First-principles data

Compound & Symmetry & Functional & Average second-order on-site IFC of Ho atoms [N/m] & Average second-order on-site IFC of Ir atoms [N/m] & Average second-order on-site IFC of Ge atoms [N/m] \\
\hline
HoIrGe2 & Immm & DFT-r2SCAN & 102 & 224 & 161 \\